Task: estimate the r²SCAN on HSE06 geometries result for La on Hf's site next to S on O's site in monoclinic HfO2 [P21/c] (charge 0, spin 1/2, on the O site with 3 Hf at a mean 2.08 Å, about C1 symmetry, nucleus: Hf with 6 O at 2.05 to 2.20 Å and 1 S at 2.49 Å, 2.49 Å from the atom with the most spin) (remark: this charge is never the stable one).
Answer: net spin within the atom's Voronoi cell 0.000 electrons

Task: estimate the r²SCAN on HSE06 geometries result for Be on Si's site in 3C-SiC [F-43m] (3C polytype, charge -1, spin 1/2, about C3v symmetry, nucleus: Si with 4 C at 1.88 to 1.89 Å, 4.64 Å from the atom with the most spin, mean of 3 alike).
Answer: net spin within the atom's Voronoi cell 0.005 electrons